cubic platinum (Pt) (Fm-3m), cleavage through a sheet of Ru on Pt sites in the (111) plane, ruthenium sheet concentration 3.72/nm², equivalent to 1 in every 4 primitive planar cells, neutral supercell, split at an interlayer distance of 2.27 Å by DFT-r2SCAN (remark: a lower, probably false magnetic state was set aside) -> traction (at a rigid opening of 0.25 Å) 25.5 GPa, traction (at a rigid opening of 0.45 Å) 30.1 GPa, traction (at a rigid opening of 0.65 Å) 28.1 GPa, traction (at a rigid opening of 0.9 Å) 22.4 GPa, traction (at a rigid opening of 1.4 Å) 11.8 GPa, traction (at a rigid opening of 2.2 Å) 3.62 GPa
cubic gold (Au) (Fm-3m), pure shear stress on the (001) plane in the [100] direction by DFT-r2SCAN -> strain normal to the plane (at 1.4% shear strain) 0.0 %, strain normal to the plane (at 3.5% shear strain) 0.5 %, strain normal to the plane (at 4.4% shear strain) 0.8 %, strain normal to the plane (at 5.2% shear strain) 1.1 %, strain normal to the plane (at 5.9% shear strain) 1.4 %, strain normal to the plane (at 6.5% shear strain) 1.7 %
the gas-phase reaction Si(CH3)2(N(CH3)2)2 + Si(OH)(CH3)(OSiH3)2 → Si(CH3)(OSiH3)2(OSi(CH3)2(N(CH3)2)) + HN(CH3)2, second reactant: a molecular model of a silanol beside a methyl; surface modeled: a low-k organosilicate by PBE0-D3(BJ)//ωB97X-D3(BJ) (remark: not checked against measurements; part of the path wasn't followed, so the barrier may be higher) -> activation enthalpy at 298 K (from separated reactants, singlet path) 25.9 kJ/mol
4H-SiC (P63mc), vacancy of C next to interstitial H, 4H polytype, charge +1, Cs symmetry by RPBE at r2SCAN's lattice (remark: may depend on the cell's size and k-points) -> bond length H-Si (the shortest at the defect) 1.573 Å
aqueous species WO2(OH)(H2O)3⁺, distorted octahedral structure, 2S + 1 = 1 by ωB97M-V/SMD//B3LYP-D4 with no outer waters -> intrinsic atomic orbital charge on W 2.07 e, mean intrinsic atomic orbital charge per water ligand 0.20 e, intrinsic atomic orbital charge on the hydroxide ligand -0.34 e, mean intrinsic atomic orbital charge per oxo ligand -0.66 e, intrinsic atomic orbital charge on the most positive H 0.460 e
reaction Ir(MeCp)(chd)* + O* → Ir(cyclo[CH2CHCHCHCHCH])(MeCp)* + OH* on Ir(111) precovered with 7.4 O per nm², 1.61 nm² cell, chd: 1,3-cyclohexadiene by RPBE//rev-vdW-DF2 (remark: an adsorbed state may be short-lived; the barrier may be too high, as the path starts above the reactants' lowest state) -> activation barrier from the separately adsorbed reactants 0.30 eV
cyclic adsorbate cyclo[CCH(O)CHCHCHCH] on a Rh(211) slab by rev-vdW-DF2 (remark: this method missed its lab check) -> formation energy (against H2O(g), CH4(g) and H2(g)) 5.62 eV
Al_Hf defect at the head-to-tail 90° (011) domain wall in Pca21 HfO2, defect on the (0.5, 0.5, 0) site of the non-polar parent cell, charge state -1, twinned by (a,c,b) so that b and c interchange, 74 Å² of domain-wall area per defect by LDA on r2SCAN+rVV10 geometries (remark: not checked against measurements; the two domains differ here, though by symmetry they shouldn't; the periodic cell distorts the wall's potential step; the wall slides freely from some places; the wall is held partway through a step, so it depends on the defects' spacing; uncorrected for its images' field, which can attract the wall) -> binding energy to the wall (positive if they attract) 0.205 eV
charge-compensated Co-doped tetragonal Hf0.5Zr0.5O2 (P42/nmc) with Co on 6.25% of cation sites and vacancies on 3.12% of O sites, fully relaxed Hf15Zr15Co2O62 supercell, one special quasi-random structure by r2SCAN+rVV10 -> density 8.095 g/cm³, effective polar phonon frequency 219 cm-1
gaseous SbOCl3, name: trichlorooxoantimony by ωB97M-V//ωB97X-D3(BJ) -> change in the cation's energy on relaxing from the neutral's geometry -0.64 eV, change in the anion's energy on relaxing from the neutral's geometry -1.18 eV
a-InGaZnO (In:Ga:Zn = 2:2:1), O atom (bonded to 2 In and 1 Ga at 1.81 to 2.21 Å), defect-free quenched configuration #6 by LAK on r2SCAN geometries (remark: such values missed their lab check; a learned potential made the glass) -> quadrupole coupling C_Q of ¹⁷O 4.55 MHz
ZnInGaO4 (R3m), Sb on In's site, ordered model, charge +2, no free-carrier scattering, averaged over directions by HSE06 (partly with r2SCAN force constants) + T-matrix and Boltzmann transport (remark: the same calculation in r2SCAN missed its lab check on dopants that give free carriers; the defect's scattering is probably a little low; the real, disordered material conducts heat much less well) -> lattice thermal conductivity at 300 K (1e17 defects/cm³) 25.4 W/(m K), lattice thermal conductivity at 300 K (1e18 defects/cm³) 25.4 W/(m K), lattice thermal conductivity at 300 K (1e19 defects/cm³) 25.1 W/(m K), lattice thermal conductivity at 300 K (1e20 defects/cm³) 23.0 W/(m K), lattice thermal conductivity at 300 K (1e21 defects/cm³) 15.9 W/(m K)
fragmentation pathway [SnHI3]⁺ → SnHI2 + [I]⁺ (gas phase) by ωB97M-V//ωB97X-D3(BJ) (remark: not checked against measurements) -> dissociation energy at 0 K 3.56 eV
amorphous SiO2 with 4.1 OH/nm², bis(ethylcyclopentadienyl)ruthenium adsorbed on a full inhibitor layer of acetylacetone (enol) (bound by Hacac → C5H7O2* + H*; 0.7 per nm²), simulation cell cross-section 1.45 nm² by transition-state theory on HSE06-D3(BJ)//r2SCAN+rVV10 (remark: not checked against measurements; one patch of a glass that a learned potential made; the slab has a lower form; with estimated vibrations) -> Arrhenius activation energy of molecular desorption (250 °C) 1.03 eV, log10 of the rate constant of molecular desorption in s⁻¹ (150 °C) 5.9, log10 of the rate constant of molecular desorption in s⁻¹ (250 °C) 8.3, log10 of the rate constant of molecular desorption in s⁻¹ (350 °C) 9.9
single hydrogen atom at an oxygen vacancy site in amorphous In-Ga-Zn oxide, cation ratio In:Ga:Zn = 1:3:6, averaged across sites by HISS (remark: a learned potential made the glass; not checked against measurements) -> lowest single-hop barrier (charge +1, from H on metal to a hydroxyl) 1.51 eV, lowest single-hop barrier (charge +1, H moves among the metals) 1.53 eV
a-InGaZnO (In:Ga:Zn = 1:1:4), O atom (neighbours Zn at 2.01 Å (which has 4 O), In at 2.10 Å (5 O), Zn at 2.10 Å (5 O), In at 2.17 Å (5 O)), melt-quench model no. 3, without defects, 1 eV smearing, energy calibration from the experimental ZnO peak position by LAK with a full core hole on r2SCAN geometries (remark: such values missed their lab check; a learned potential made the glass) -> peak energy of the O K-edge absorption (5th of 5 peaks) 544.9 eV
gas-phase reaction HfCp2(OEt)2 → HfCp2(OEt) + OEt by PBE0-D3(BJ) (remark: not checked against measurements) -> bond dissociation enthalpy at 298 K 396.4 kJ/mol, reaction entropy at 298 K and 1 bar 216 J/(mol K)
S at the Ir(111)/3C-SiC(111) coincidence interface with Si-terminated SiC, solute coverage 1 atom per 0.77 nm², 4:3 coincidence cell, 30° rotation, SiC strained 1.9% and 1.9% by DFT-r2SCAN (remark: not checked against measurements; an idealized interface, with no sites tried inside the SiC) -> segregation energy from a substitutional site in bulk Ir (negative if bound) (most stable site) -1.23 eV
MoO2Br on the (110) surface of molybdenum by detailed balance with unit sticking on RPBE//rev-vdW-DF2 (remark: the same calculation in rev-vdW-DF2 missed its lab check on binding energies; some starts fell apart, so it may be short-lived) -> log10 of the desorption rate constant in s⁻¹ (200 °C) -21.6, log10 of the desorption rate constant in s⁻¹ (300 °C) -14.6, log10 of the desorption rate constant in s⁻¹ (400 °C) -9.7
solid Ga2(tmeda)(Me)6, molecular crystal, space group P21/c, 2 formula units per primitive cell by r2SCAN-D4//rev-vdW-DF2 (remark: the same calculation in rev-vdW-DF2 missed its lab check on differences between like compounds; melting and decomposition are ignored; this method overstates metal-organics' vapor pressures, on average over tenfold; a very soft mode may overstate the entropy and pressure) -> log10 of the vapor pressure in Pa (25 °C) -0.9, log10 of the vapor pressure in Pa (50 °C) 0.6, log10 of the vapor pressure in Pa (100 °C) 2.9, log10 of the vapor pressure in Pa (150 °C) 4.7, sublimation temperature at a vapor pressure of 1 Torr 354 K
vacant N site near the interface of Si3N4 on both polar faces of GaN, 3.9 Å into the GaN from interface 1, the Ga face, (0001), of GaN against Si3N4, total charge +2, reaction: H in the N vacancy → the vacancy + H on a nearby anion by HSE06 + transition-state theory with a kT/h prefactor (remark: one path at one site in one model; a higher saddle may be missing; the products have a lower arrangement; not checked against measurements) -> log10 of the zero-point-corrected reverse rate per second (at 125 °C) 1.1, log10 of the zero-point-corrected reverse rate per second (at 400 °C) 6.2
gas-phase reaction CH2C(NH2)NH2 → CH2CNH2 + NH2 by optB88-vdW//PBE0-D3(BJ) (remark: not checked against measurements) -> reaction enthalpy at 298 K 408.6 kJ/mol
hexagonal lanthanum(III) oxide, N dopant on an O site (NO), charge -1, on the O site with 4 La at 2.37 to 2.45 Å, atom: O with 6 La at 2.65 to 2.81 Å and 1 N at 3.24 Å, 3.2 Å from the defect by HSE06 ΔSCF on r2SCAN geometries (remark: such values missed their lab check) -> core-level O 1s binding-energy shift (relative to the same site in the perfect crystal) -0.14 eV, core-level O 1s binding-energy shift (relative to the mean over O's sites in the perfect crystal) -0.41 eV
amorphous W2C, without spin polarization, covalent radii sum plus 0.45 Å tolerance for neighbours by DFT-r2SCAN (remark: a learned potential made the glass) -> mean number of W neighbours of C 6.04, mean number of C neighbours of W 3.02, mean number of W neighbours of W 11.52
amorphous MoO3 surface bearing 4.1 OH groups per square nanometer, a model of the native oxide on Mo metal, reaction O-[C3H9Si]* + HfCl4 → O-HfCl3* + [C3H9Si]Cl at a full inhibitor layer of (dimethylamino)trimethylsilane (bound by SiMe3(NMe2) + H* → SiC3H9* + C2H7N; 2.7 per nm²), less one molecule per cell,, simulation cell cross-section 1.46 nm² by r2SCAN+rVV10 (remark: not checked against measurements; one patch of a glass that a learned potential made) -> transition-state energy (relative to the separated reactants) 0.65 eV, activation barrier (from the adsorbed state) 1.83 eV, reaction energy (from the separated reactants to the adsorbed products) -0.75 eV, reaction energy (from the separated reactants to the separated products) -0.05 eV
a-InGaZnO (In:Ga:Zn = 10:1:1), O atom (bonded to 4 In; to 3 In without the defect; 3.87 Å from the defect) at an O vacancy (charge +2; the missing O was bonded to 2 In and 1 Zn; nearest metals In at 2.1 Å, Zn at 2.2 Å, In at 2.6 Å, In at 3.3 Å and In at 3.4 Å) by DFT-r2SCAN (remark: such values missed their lab check; a learned potential made the glass) -> quadrupole coupling C_Q of ¹⁷O 3.82 MHz, field-gradient asymmetry η 0.64
the aqueous cleavage of the Ge-O bond of Ge(OH)3-OGeH3 (a cluster model of GeO2) by HF2⁻, 3 further explicit waters, etchant at 1 mol/L, associative path by PBE0-D3(BJ)/SMD//B3LYP-D4 (remark: this method missed its lab check) -> Gibbs energy of the reactant complex relative to the separated reactants (25 °C) 10.6 kJ/mol, Gibbs energy of the first transition state relative to the separated reactants (Ge-F forms, 25 °C) 41.7 kJ/mol, Gibbs energy of the first intermediate relative to the separated reactants (adduct, 25 °C) 16.6 kJ/mol, Gibbs energy of the second transition state relative to the separated reactants (H transfer, 25 °C) 27.0 kJ/mol, Gibbs energy of the second intermediate relative to the separated reactants (adduct, 25 °C) 16.6 kJ/mol, Gibbs energy of the third transition state relative to the separated reactants (Ge-O breaks, 25 °C) 24.9 kJ/mol
one H2 molecule on free-standing graphene with a divacancy by HSE06-D3(BJ) on r2SCAN+rVV10 geometries (remark: r2SCAN+rVV10 missed its lab check on the few such cases measured; bonds of the sheet break open; one such state, which may not be the lowest) -> energy relative to the free gas (dissociated and chemisorbed) -2.61 eV
dissociation of adsorbed SiH2SiH2 into 2 adsorbed SiH2 on the Si-terminated TaSi2(10-12) surface by harmonic transition-state theory on RPBE//rev-vdW-DF2 (remark: an adsorbate has partly split) -> log10 of the forward rate constant in s⁻¹ (200 °C) 9.0, log10 of the forward rate constant in s⁻¹ (300 °C) 9.6, log10 of the forward rate constant in s⁻¹ (400 °C) 10.0
a-InGaZnO (In:Ga:Zn = 3:1:1), In atom (neighbours O at 2.14, 2.16, 2.19, 2.22, 2.26 and 2.27 Å; nearest metal In at 3.04 Å; 3.77 Å from the defect) at an O vacancy holding one H (charge 0; as H on metal; the missing O was bonded to 3 In; nearest metals In at 2.0 Å, In at 2.1 Å, In at 2.1 Å, Ga at 3.5 Å and In at 3.8 Å) by DFT-r2SCAN (remark: not checked against measurements; a learned potential made the glass; it may ionize in a larger cell; this method's Ga and In couplings were 30 to 70% too small in two measured radicals; the isotropic part lacks core polarization; this form is never the stable one in HSE06) -> isotropic ¹¹⁵In hyperfine coupling 110 MHz, principal ¹¹⁵In hyperfine value (smallest in size) 108 MHz, principal ¹¹⁵In hyperfine value (middle in size) 108 MHz, principal ¹¹⁵In hyperfine value (largest in size) 113 MHz
Σ5 (110)/(7-10)[001] asymmetric tilt grain boundary in bcc Ta by RPBE (remark: the same calculation in r2SCAN missed its lab check; may depend on the cell's size) -> grain boundary energy 1.459 J/m²
a-InGaZnO (In:Ga:Zn = 4:1:1), Ga atom (neighbours O at 1.83, 1.84, 1.84 and 1.89 Å; nearest metal Zn at 2.98 Å; 2.34 Å from the defect) at interstitial H (charge 0; as H on metal; nearest metals Zn at 1.8 Å, Zn at 2.3 Å, Zn at 2.3 Å, Ga at 2.3 Å and Ga at 2.5 Å) by HSE06 on r2SCAN geometries (remark: a learned potential made the glass; the structure isn't a minimum in HSE06; this method's Ga and In couplings were 30 to 70% too small in two measured radicals; the isotropic part lacks core polarization; this form is never the stable one in HSE06) -> isotropic ⁶⁹Ga hyperfine coupling -50.5 MHz, principal ⁶⁹Ga hyperfine value (smallest in size) -48.3 MHz, principal ⁶⁹Ga hyperfine value (middle in size) -51.0 MHz, principal ⁶⁹Ga hyperfine value (largest in size) -52.2 MHz